Simulation summary

wurtzite SiC, (11-20) in-plane biaxial strain of +1.6%, no out-of-plane cell relaxation | PBE0 | calculated band gap: 3.84 eV; vs measured: unstrained SiC (2H, P63mc): band gap 3.2 eV
ZrHfC2 in P-6m2 | PET-OMAD-S (machine-learned potential) | volume: 14.9 A^3/atom
L11 PtCu, P = 20 GPa | PBEsol | average Fermi velocity: 7.908 10⁵ m/s | directionally averaged bare plasma frequency: 7.443 eV | free-carrier plasma energy in the ab plane: 8.305 eV | Drude plasma energy ħω_p along the c axis: 5.314 eV | bulk resistivity × MFP, directional mean: 7.761 10⁻¹⁶ Ω m² | ρλ perpendicular to the c-axis: 6.365 10⁻¹⁶ Ω m²
cubic BaF2, uniaxially strained by +3% along [110], zero transverse strain | PBEsol | energy relative to the unstrained structure: 4.986 meV atom⁻¹ | uniaxial stress (tension positive): 2.680 GPa